initially bare amorphous HfO2, then with 0.8 HBr per nm² added, recoil ejection of OH from the surface, outward momentum normal to the surface imparted to the entire OH moiety, attached via 2 O–Hf bonds with its O lying 1.17 Å beneath the topmost atom, 1.19 nm² simulation cell, 0 K
functional: PBEsol on r2SCAN geometries
remark: not checked against measurements; a learned potential made the glass
energy required to fully detach neutral OH without re-optimisation of either fragment: 6.78 eV